r²SCAN gives tetragonal BaCaSi (P4/nmm, no. 129) a net magnetic moment of 0.00 μB/atom. r²SCAN gives orthorhombic Hf2N (Pnnm, no. 58) a net magnetic moment of 0.00 μB/atom. r2SCAN+rVV10 predicts that rhombohedral NbCo2As3 (R-3m, no. 166) has a net magnetic moment of 0.00 μB/atom. r2SCAN+rVV10 predicts that Fe2PdS4 (C2/c) has a net magnetic moment of 0.00 μB/atom. HSE gives orthorhombic LiSi2N3 (Pbcn, no. 60) a net magnetic moment of 0.00 μB/atom. r²SCAN gives orthorhombic K2NaScO3 (Cmme, no. 67) a net magnetic moment of 0.00 μB/atom. r²SCAN predicts that tetragonal Pt9Si (P4/m, no. 83) has a net magnetic moment of 0.00 μB/atom. r2SCAN+U+rVV10 gives tetragonal Mn(NH2)2 (P4_2/nmc, no. 137) a net magnetic moment of 0.00 μB/atom. r²SCAN predicts that monoclinic W4Ge3 (P2_1/m, no. 11) has a net magnetic moment of 0.00 μB/atom. r²SCAN predicts that orthorhombic LaAuRuO4 (Pmc2_1, no. 26) has a net magnetic moment of 0.00 μB/atom. PBE0 predicts that monoclinic Ag2CuF6 (P2_1/c, no. 14) has a net magnetic moment of 0.00 μB/atom. r²SCAN predicts that tetragonal BaSrHf2N4 (P4mm, no. 99) has a net magnetic moment of 0.00 μB/atom.